Formula  System  Theory  Electron work function [eV]
VP4  (001)-oriented slab, ≈8-Å-thick layer  MGGAC  5.30